Calculations on valence-band holes in ferroelectric Sn2P2S6 with HSE06 + SOC yield a peak τ-scaled power factor σS²/τ at 300 K of 16 ×10¹⁰ W/(m K² s), a peak τ-scaled power factor σS²/τ at 600 K of 29 ×10¹⁰ W/(m K² s) and a peak τ-scaled power factor σS²/τ at 900 K of 33 ×10¹⁰ W/(m K² s).
Calculations on ScTe in #194 with r2SCAN meta-GGA yield a per cent change in a-axis length for a unit-cell volume change of 1 per cent of 0.37 and a percent change in lattice parameter c per 1% change in volume of 0.26.